Calculated properties

Li₄CoH₄ in I4/m, #87; DFT-r2SCAN; E_form: -0.30 eV atom⁻¹
AgCuO2 in C2/m; r2SCAN+U; MFP above which phonons contribute half of κ_L at 300 K from the Boltzmann transport equation with r²SCAN+U: 12.5 nm; four-phonon contribution to the total scattering rate of heat-carrying phonons at 300 K (BTE, r2SCAN+U): 16.6 %
Na₅Ca₄(AsO₄)₄F in I4̄, #82; r2SCAN, at 300 K with vibrations; vibrationally corrected r²SCAN volume at 300 K: 13.38 Å^3/atom
BeZr₆I₁₂ in R3̄, #148, temperature: 300; Boltzmann equation in PET-MAD, on a structure that the potential relaxed and DFT didn't; wave-like tunneling fraction of κ_L at 300 K from the Boltzmann transport equation with a machine learning potential: 9.00 %; four-phonon scattering fraction for heat-carrying phonons at 300 K (BTE, MLIP): 10.0 %; mean free path above which phonons carry half of the heat at 300 K (Boltzmann transport, machine-learned potential): 30.5 nm; a-axis lattice thermal conductivity at 300 K (BTE, machine-learned potential): 0.79 W m-1 K-1; κ_lat along the b axis at 300 K from the phonon Boltzmann equation with a machine-learned potential: 0.79 W m-1 K-1; c-axis phonon thermal conductivity κ_ph at T = 300 K (Boltzmann transport equation, MLFF): 0.63 W m-1 K-1
Lu₅Co₃ in P4/ncc, #130; DFT-r2SCAN; magnetization M: 0.00 μ_B/atom
RhPt in P2/m, #10; DFT-PBEsol; K_0: 290 GPa
Zr₃SiC₂ in P6₃/mmc, #194, (101̄0) surface plane; DFT-r2SCAN; surface formation energy: 1.84 J/m^2
NbW₃C₃N in Pmm2, #25; DFT-r2SCAN; modulus of rigidity: 277 GPa; E-modulus: 670 GPa